Task: estimate the HSE06 result for Zn₅Cu₄Ag (P4/mmm) (remark: doubtful: it includes the strain energy of another functional's geometry).
Answer: formation enthalpy -0.10 eV atom⁻¹

Q: What does HISS give for a neutral In-on-Ag antisite (InAg) (6-fold site) in In₃Ag₈Sr₃ (C2/m) (28-site supercell)?
A: The N(E) within ~0.4 eV of EF is 0.372 states/eV per atom.

Task: estimate the r2SCAN+SOC result for an IrKS₂(11-20) slab (P-3m1) (14.7 Å thick) (remark: doubtful: it includes the strain energy of another functional's geometry).
Answer: surface energy per unit area 0.91 J/m^2

Task: estimate the r2SCAN result for a Hf substitutional on Sr (HfSr) in InCaSr₂N (P4/mmm) (sublattice concentration 1/12).
Answer: ΔE_sub -1.23 eV

Task: estimate the HSE06 result for a (100) slab of ThCl₄ (thorium chloride) (I4₁/a) (6.4 Å thick) (remark: doubtful: the cells may differ in a second way, such as a distortion that only some of them made, so their differences needn't come from the stated change).
Answer: EA 3.28 eV

Q: What does r2SCAN+D3(BJ)+SOC give for CuTi₅Sb₂ (C2/c)?
A: The N(E) within ~0.4 eV of EF is 1.064 states/eV per atom.

Task: estimate the LDA result for Ni₃Y₂ (Cmce) (remark: doubtful: it includes the strain energy of another functional's geometry).
Answer: formation enthalpy -0.43 eV atom⁻¹

Q: What does MACE-MPA-0 (machine-learned potential) give for Zr5S4 (I4/m)?
A: The volume is 20.5 Å3/atom.

Task: estimate the MS1 result for the (110) surface of CaAuInGa (Cmc21) (4.2 Å film) (remark: doubtful: it includes the strain energy of another functional's geometry).
Answer: surface energy per unit area 0.95 J/m^2

Task: estimate the r2SCAN result for a Cd substitutional on Cu (CdCu) in CuCoTi₂ (Fm-3m) (sublattice concentration 1/8).
Answer: N(E) within ~0.4 eV of EF 1.109 states/eV per atom

Q: What does TASK give for Cs3RbMg4P4 (I4mm)?
A: The CBM effective mass is 0.44 m_0.

Q: What does HSE06 give for CuEuOSe (P4/nmm)?
A: The maximum local spin moment is 5.976 Bohr magnetons.

Task: estimate the HSE06+D3 result for In₈SeS₇ (R3m).
Answer: computed band gap 1.66 eV

Task: estimate the DD-RSH-CAM+SOC result for a neutral Ti-on-Sn antisite (TiSn) (site 2 of 2) in Sn₃Ti₂S₁₀ (P-3m1) (45-site supercell).
Answer: computed largest energy gap near the Fermi level 0.945 eV and computed gap between the highest occupied and lowest unoccupied levels 0.945 eV

Q: What does HSE06 give for a WTi₂(010) slab (P2₁/m) (8.9 Å thick)?
A: The electron work function is 4.32 eV.

Task: estimate the HSE06 result for an Au substitutional on Cd (AuCd) (site 1 of 3) in ZnCd₃SSe₃ (Pm) (sublattice concentration 1/12).
Answer: computed largest energy gap near the Fermi level 1.194 eV and computed gap between the highest occupied and lowest unoccupied levels 0.000 eV